DFT results

Crystal  System  Theory  Remark  Result
HBr adsorbed on bare C54-TiSi2(001)  coverage 0.64 per nm², intact  r²SCAN+rVV10  the thin slab distorts; the surface is metastable, as it has a lower form; at best metastable, as a reacted form is lower in r2SCAN+rVV10  shortest Br_ads–Ti_surf bond distance 2.76 Å; largest adsorption-induced change in Br-H bond length 0.020 Å
atomic bromine adsorbate on unpassivated TiN(100)  0.86/nm² coverage  vdW-DF2  -  shortest Br_ads–Ti_surf bond distance 2.58 Å
HBr adsorbed on bare anatase TiO2(101)  coverage 0.86 per nm², intact  r²SCAN+rVV10  at best metastable, as a reacted form is lower in r2SCAN+rVV10  shortest Br_ads–Ti_surf bond distance 3.02 Å; largest adsorption-induced change in Br-H bond length 0.006 Å
Br* on Si-terminated TiSi(210) (lattice constants b < c < a)  -  rev-vdW-DF2  -  smallest bond length between Br of the adsorbate and Ti of the surface 2.41 Å